Crystal, Space group, Case, Functional, Remark, Result
Pd2Sn4Sb, "R-3m, no. 166", "Ag atom occupying a Pd lattice site, site fraction 1/8", MS-PBEl, -, density of states within about 0.4 eV of the Fermi level 0.448 states/eV per atom
CBiO3, R-3m, "sheet, 1 layer", rVV10, -, cleavage energy 0.49 J/m²
CrB-type SrGe, Cmcm, "(001) surface, 10.3 Å film", PET-OMAD-S (machine-learned potential), -, surface energy 0.65 J/m²
ordered Mg0.25Hg0.75Se0.5Te0.5, "Cmm2, no. 35", "As atom occupying a Se lattice site, site fraction 1/8", r²SCAN, -, substitution energy 1.49 eV
Y4RuPt3, P4/mmm, "neutral Pt vacancy (site 1 of 2), 32-atom cell, from the pure elements", r2SCAN+SOC, doubtful: it includes the strain energy of another functional's geometry, formation energy 2.07 eV
Ga8Se3S5, P1, -, GW (G₀W₀@r2SCAN), -, calculated widest gap near the Fermi level 2.266 eV; calculated gap between filled and empty levels 2.266 eV
Al2PAs, I-42d, -, HLE16, doubtful, electron effective mass 0.43 electron masses
Sr3NiAu(010) slab, "C2/m, no. 12", 8.2 Å thin film, r²SCAN, -, density of states within about 0.2 eV of the Fermi level 0.688 states/eV per atom
Ba2HfS2Se2, "I4/mmm, no. 139", -, r2SCAN+rVV10, -, formation energy -2.25 eV per atom
InSeO3F(100) slab, "P-1, no. 2", 8.2 Å thin film, TASK, -, electron affinity 3.22 eV
CaIn2Ir4Ge4, -, "(001) slab, ca. 13 Å thick, in the ordered crystal's own setting, outermost Ge sites occupied by Pb", r²SCAN, -, density of states within about 0.2 eV of the Fermi level 0.407 states/eV per atom
Sr2Sc2O5(010) slab, "C2/m, no. 12", 8.2 Å thin film, HSE06, -, ionization energy 5.20 eV